{"compound": "fully dehydroxylated α-quartz SiO₂(0001) face with surface siloxane bridges", "system": "Cl atom (bonded to Si of the surface) of the adsorbed product of the step HfCl4 → HfCl3* + Cl*, adsorbed at an areal density of 0.70/nm²", "method": "PBEsol ΔSCF on r2SCAN+rVV10 geometries", "remark": "its lab check passed, but had no case like this; the product may have lower forms", "Cl 2p3/2 BE (vs. E_vac of the adsorbate-free surface, one-point calibration to experiment) [eV]": 205.60}
{"compound": "tantalum hemicarbide", "space_group": "P3̄m1, No. 164", "system": "nitrogen trapped by the tantalum vacancy, N at Ta vacancy, 5 Ta and 1 C neighbours, host C displaced off lattice sites, vacancy formation included, N from NH₃ releasing H₂, elemental Ta reference", "method": "RPBE on rescaled r2SCAN geometries", "remark": "not checked against measurements", "solution energy without ZPE correction [eV]": 4.05, "E_sol incl. r2SCAN ZPE [eV]": 3.65}
{"compound": "cubic boron arsenide", "space_group": "F-43m", "system": "Cu-on-B substitution, lowest-energy configuration for each charge state", "method": "HSE06 hybrid DFT", "remark": "not checked against measurements", "P_min (q = -1, EF at VBM), lowest principal value of the elastic dipole tensor Pij (P > 0 for expansion) [eV]": 5.0, "middle eigenvalue of the elastic dipole tensor, charge state -1, EF at the valence band maximum (positive for lattice expansion) [eV]": 13.1, "maximum principal elastic dipole, charge -1, EF − E_VBM = 0 (positive for expansion) [eV]": 13.1}
{"compound": "bare MgO(100)", "system": "one impact of a neutral 50 eV Ar atom, incident along the normal, on a line that passes 0.62 Å from O at the top and 1.48 Å from Mg at the top, slab at 0 K", "method": "r2SCAN molecular dynamics", "remark": "not checked against measurements; one trajectory, not a mean", "KE of reflected Ar [eV]": 1.47, "retained energy fraction of reflected Ar [%]": 2.9, "angle between the outgoing direction of the reflected Ar and the surface normal [°]": 13, "change in flight direction of the Ar projectile on reflection [°]": 167, "kinetic energy of the Mg ejected from the front [eV]": 1.74, "exit angle of the Mg ejected from the front (from the normal) [degrees]": 74}
{"compound": "[As(C₃H₃O₄)₂(OH)₄]- in aqueous media", "system": "octahedral, singlet, ligand bound by 2 carboxyl O, protonated at carboxyl O ×2; ligand, in any protonation state: malonate", "method": "B3LYP-D4/C-PCM with no outer waters", "largest harmonic vibrational wave number ν̃ [cm⁻¹]": 3770}
{"compound": "Al₃Ru₂", "space_group": "I4/mmm, No. 139", "system": "helium trapped by the aluminum vacancy, most stable of the nonequivalent Al vacancy sites", "method": "RPBE on rescaled r2SCAN geometries", "remark": "not checked against measurements", "log10 of the vacancy concentration per host atom required to trap 50% of the He at 100 °C": -35.5, "log10 of the vacancy concentration per host atom required to trap 50% of the He at 400 °C": -19.9, "log10 of the vacancy concentration per host atom required to trap 50% of the He at 800 °C": -12.6}
{"compound": "B1 lead selenide", "system": "point defect F_Se, using elemental reference phases for the atomic chemical potentials", "method": "r2SCAN+rVV10 with HSE06 band edges", "remark": "not checked against measurements", "defect formation energy E^f for a mid-gap Fermi level [eV]": -1.88, "stable charge state q at midgap EF [e]": 1}
{"compound": "amorphous Si4O5N2", "system": "reaction Si-O + HBr → Si-Br + H-O of one molecule with one Si-O bond, mean over 3 typical bonds", "method": "r2SCAN+rVV10", "remark": "barely checked against measurements; a learned potential made the glass; probably about 0.2 eV too low, to judge by coupled cluster on molecules; at some sites the attacked bond doesn't fully break", "relative TS energy ΔETS (w.r.t. the gas-phase reactant and guest-free glass) [eV]": 2.21, "ΔE‡ relative to the molecule's lowest minimum beside the bond [eV]": 0.82}
{"compound": "the aqueous oxidation of the Zn-Te bond of Zn(OH)(H2O)2-TeH (a cluster model of ZnTe) by Br2", "system": "3 further explicit waters, etchant at 1 mol/L, multistep oxidation", "method": "PBE0-D3(BJ)/SMD//B3LYP-D4", "remark": "this method missed its lab check; the change with temperature is unreliable; the metal has fewer neighbors than in many solids, so may react far more easily than its film; the metal may hold too few waters; ωB97M-V's barriers on metals are below measured ones", "log10 of the per-bond transition state theory rate in s⁻¹ at 80 °C in 1 M etchant": 9.3}
{"compound": "the reaction SiCl4* → SiCl3* + Cl* on Si-terminated NiSi2(111) precovered with 1.7 PF3 per nm²", "system": "1.15 nm² cell", "method": "harmonic transition-state theory on r2SCAN+rVV10//rev-vdW-DF2", "remark": "the same calculation in rev-vdW-DF2 missed its lab check on clean surfaces' barriers; any barrier to entering the layer is left out; only an estimate, as no saddle converged; may be too fast, as any rise to the separated fragments isn't counted", "base-10 logarithm of the reaction probability per incident gas molecule at 300 °C, if not blocked by the layer": -5.2}
{"compound": "organosilicate glass (SiCOH) with one methyl group to three Si (modelled as Si30C10O55H30)", "system": "reaction Si-CH3 + CH3OH → Si-OCH3 + CH4 of one molecule with one Si-CH3 bond, lowest found in a search over such bonds", "method": "rev-vdW-DF2 on r2SCAN+rVV10 geometries", "remark": "barely checked against measurements; the glass is a bond-switching model; probably about 0.2 eV too low, to judge by coupled cluster on molecules", "relative TS energy ΔETS (w.r.t. the gas-phase reactant and guest-free glass) [eV]": 1.28}
{"compound": "titanium-doped tetragonal-phase Hf₀.₅Zr₀.₅O₂ (P42/nmc), doping level 12.5% of cation sites", "system": "epitaxial constraint: polar phase (001), biaxial strain 0%, orientation of lowest energy for this phase, 1 SQS, Hf₁₄Zr₁₄Ti₄O₆₄", "method": "DFT-LDA", "remark": "the same calculation in r2SCAN+rVV10 missed its lab check; the tetragonal cell is distorted, and is tetragonal only on average", "film energy relative to the polar orthorhombic phase (Pca2_1) film [meV per formula unit]": 29.8}
{"compound": "aluminum dangling bond with three N neighbours plus an added O atom, near the interface of Si₃N₄ grown on the polar faces of Al₀.₂₅Ga₀.₇₅N", "system": "0.7 Å inside Al₀.₂₅Ga₀.₇₅N from interface 1, where its (0001) metal face meets Si₃N₄", "method": "r2SCAN meta-GGA", "remark": "one site in one model; shallow levels aren't counted; a lower structure may be missing; the passivant also bonds to other atoms; the defect moves or rebonds away from this site", "stable charge state across the Al₀.₂₅Ga₀.₇₅N band gap [e]": -1}
{"compound": "non-crystalline In–Ga–Zn oxide with [In]:[Ga]:[Zn] = 1:1:2", "system": "O atom (bonded to 2 Ga and 1 Zn; 2.79 Å from the defect) at an O vacancy holding one H (charge -1; as H on metal; the missing O was bonded to 2 Ga and 1 Zn; nearest metals Ga at 1.5 Å, Ga at 1.7 Å, Zn at 2.1 Å, Zn at 3.2 Å and Zn at 3.4 Å)", "method": "LAK on r2SCAN geometries", "remark": "such values missed their lab check; a learned potential made the glass; metals trap two of the electrons, and in HSE06 such forms are almost never as stable as charge +1", "¹⁷O quadrupolar coupling constant C_Q [MHz]": 4.64}
{"compound": "AlH(CH₃)₂(ad) → Al(CH₃)₂(ad) + H(ad) on NiAl(110) (Al/Ni-terminated) with dmap precoverage 2.4 nm⁻²", "system": "1.64 nm² cell, dmap: 1-dimethylamino-2-propoxide", "method": "RPBE//rev-vdW-DF2", "remark": "the layer has a lower arrangement that the search missed; only an estimate, as no saddle converged; it binds differently on the clean surface; the clean surface's cell may differ in width", "transition-state energy relative to that on the clean surface, both referenced to the gas phase [eV]": 0.58}
{"compound": "adsorbed Ru(acac)2 on RuAl(110) (Al/Ru termination)", "system": "acac: acetylacetonate", "method": "rev-vdW-DF2", "remark": "this method missed its lab check", "formation energy (reference phases: Ru(s), CH₄(g), H₂O(g), H₂(g)) [eV]": 8.62}
{"compound": "breakdown of Co(PF₃)₃ already adsorbed on Co/Si-terminated CoSi₂(110) into Co(PF₃)₂* and PF₃*", "method": "optB88-vdW//rev-vdW-DF2", "remark": "the same calculation in rev-vdW-DF2 missed its lab check", "activation energy from the adsorbed reactant [eV]": 0.79}
{"compound": "the aqueous half-reaction [Cu(C6H5O3)(H2O)4]⁺ + e⁻ ⇌ [Cu(C6H5O3)(H2O)2] + 2 H2O", "system": "ligand, in any protonation state: maltolate", "method": "ωB97M-V/SMD//B3LYP-D4 with 12 explicit outer waters", "remark": "the method's mean absolute error on like measurements is 0.19 V", "standard-state reduction potential referenced to SHE [V]": -0.11}
{"compound": "zinc-blende aluminum arsenide", "system": "nearest-neighbor Si_Al–Be_Al pair, charge 0, atom: Be with 4 As at 2.29 to 2.35 Å, part of the defect", "method": "HSE06 ΔSCF on r2SCAN geometries", "remark": "such values missed their lab check, which had only other elements; one k-point can split like atoms by about 0.3 eV", "Be 1s core-level binding energy shift relative to substitutional Be on the Al site in charge state -1 [eV]": 0.37}
{"compound": "near-interface trivalent germanium (two Ge back bonds, one O back bond), GeO₂ on Ge(001)", "system": "0.9 Å into the Ge from interface 1, total charge -1, reaction: Ge-H → bare Ge + H in a nearby bond", "method": "HISS + transition-state theory with a kT/h prefactor", "remark": "one path at one site in one model; more than one step, with one saddle converged; a carrier stays in the bands, so the reacting atoms have another charge; not checked against measurements", "common logarithm of the forward rate coefficient in s⁻¹, with zero-point correction, at 125 °C": -14.9, "common logarithm of the forward rate coefficient in s⁻¹, with zero-point correction, at 400 °C": -3.3, "common logarithm of the zero-point-corrected back-reaction rate in s⁻¹ at 125 °C": 4.0, "common logarithm of the zero-point-corrected back-reaction rate in s⁻¹ at 400 °C": 7.9}
{"compound": "an extra Ti atom in amorphous W50Si20N30", "system": "relaxed from the largest voids, mean over sites", "method": "RPBE on r2SCAN geometries", "remark": "not checked against measurements; a learned potential made the glass; the glass settled further at some sites", "formation energy in the Ti-rich limit (bulk Ti reference) [eV]": -1.16}
{"compound": "aqueous conversion of [Cr(NH3)(H2O)5]²⁺ (octahedral, quintet) to [Cr(NH3)(H2O)3]²⁺ (square planar, quintet)", "system": "water in the balanced reaction taken as liquid", "method": "r2SCAN-D4/SMD//B3LYP-D4 with no outer waters", "remark": "not checked against measurements", "ΔG⦵ at 25 °C [kJ/mol]": 11.8}
{"compound": "clean Cu(111)", "system": "O atom (bonded to C and Si; one of 2 alike) of intact adsorbed Si(OMe)4, adsorbed at an areal density of 1.14/nm²", "method": "r2SCAN on r2SCAN+rVV10 geometries", "ground-state q_Bader(O) [e]": -1.38}
{"compound": "gaseous SnCl3(NEt2)", "system": "name: trichloro(diethylamido)tin", "method": "binary-encounter-Bethe (BEB) theory on G0W0 levels//ωB97X-D3(BJ)", "remark": "not checked against measurements", "ionization rate constant Kiz for Maxwellian electrons at Te = 2 eV [m³/s]": 5.2e-16, "ionization rate constant Kiz for Maxwellian electrons at Te = 3 eV [m³/s]": 4.8e-15, "ionization rate constant Kiz for Maxwellian electrons at Te = 5 eV [m³/s]": 3.4e-14, "ionization rate constant Kiz for Maxwellian electrons at Te = 10 eV [m³/s]": 1.9e-13}
{"compound": "amorphous GaZnO_x (Ga/Zn = 5/1)", "system": "Ga atom (bonded to 5 O; 3.95 Å from the defect) at an O vacancy (charge 0; the missing O was bonded to 2 Ga and 1 Zn; nearest metals Ga at 1.6 Å, Ga at 1.6 Å, Zn at 2.3 Å, Ga at 2.9 Å and Ga at 3.2 Å)", "method": "r2SCAN meta-GGA", "remark": "such values missed their lab check; a learned potential made the glass", "nuclear quadrupole coupling constant C_Q of ⁷¹Ga [MHz]": -11.2, "asymmetry parameter η of the electric field gradient tensor": 0.56}
{"compound": "Mo(CH2CHCH2)3(CH2CHCH) adsorbed on Mo(110) precovered with 9.1 O per nm²", "system": "1.75 nm² cell", "method": "rev-vdW-DF2", "minimum Mo-Mo bond length between adsorbate and surface [Å]": 2.59, "shortest C-Mo distance (adsorbate C, surface Mo) [Å]": 2.20, "length of the longest Mo-C bond within the adsorbed species [Å]": 2.57, "longest intra-adsorbate C-C bond length [Å]": 1.49, "Mo–H bond distance in the adsorbate [Å]": 2.03}
{"compound": "clean wurtzite ZnO(101̄0)", "system": "ordered monolayer of the amine C8H19N (R-NH2 → RNH2*, R = octyl), 4.47 molecules per square nanometre, with 3 in the computational cell", "method": "r2SCAN+rVV10 on rev-vdW-DF2 geometries", "remark": "not checked against measurements", "energy of reaction per attached molecule starting from the unfunctionalised substrate and the gas (negative if downhill) [eV]": -2.00}
{"compound": "bare Al(111)", "system": "ordered monolayer of the phosphonic acid C12H24F3O3P (R-PO(OH)2 → RPO3H* + ½ H2, R = 12,12,12-trifluorododecyl), 4.84 molecules per nm², 1 per cell", "method": "r2SCAN+rVV10 on rev-vdW-DF2 geometries", "remark": "not checked against measurements; a thicker slab binds a little more weakly", "energy of reaction per attached molecule starting from the unfunctionalised substrate and the gas (negative if downhill) [eV]": -3.48}
{"compound": "GaCl3 adsorbed on Si(111), with one H on each top Si atom", "system": "coverage 0.87 per nm², intact", "method": "r2SCAN+rVV10", "remark": "not checked against measurements; counts from the monomer, though the vapour can be largely dimers", "adsorption energy (negative if bound) [eV]": -0.56}
{"compound": "single iridium adatom at an A-type step, with its square microfacet, on Hf(0001)", "method": "transition-state theory on PBEsol", "remark": "the same calculation in r2SCAN+rVV10 missed its lab check on barriers", "terrace hopping rate per path at 25 °C [s⁻¹]": 22000, "terrace hopping rate per path at 100 °C [s⁻¹]": 920000, "terrace hopping rate per path at 250 °C [s⁻¹]": 6.6e+07, "terrace hopping rate per path at 400 °C [s⁻¹]": 7.1e+08}
{"compound": "non-crystalline In–Ga–Zn oxide with [In]:[Ga]:[Zn] = 1:2:1", "system": "O atom (neighbours Ga at 1.85 Å (which has 4 O), In at 2.10 Å (6 O), In at 2.11 Å (6 O)), quenched sample no. 6, free of defects, convolved with a 1 eV broadening function, energies calibrated on the observed peak of ZnO", "method": "LAK with a full core hole on r2SCAN geometries", "remark": "such values missed their lab check; a learned potential made the glass", "photon energy at which the O K-edge absorption cross section first reaches 0.25 Mb [eV]": 531.83, "center of gravity of the O K-edge absorption from 528 to 548 eV [eV]": 538.46, "energy of the 1st of 2 peaks in the oxygen K-edge X-ray absorption spectrum [eV]": 533.7, "O K-edge absorption peak energy (2nd of 2 peaks) [eV]": 538.3}
{"compound": "prereaction complex for gas-phase formation of Sn(CH₃O)₄ and CH₄ from Sn(CH₃O)₃(CH₃) and CH₃OH by protonolysis", "system": "total electron spin 0", "method": "r2SCAN-D4//ωB97X-D3(BJ)", "remark": "not checked against measurements", "enthalpy change from the free reactants at 298 K [kJ/mol]": -45.4}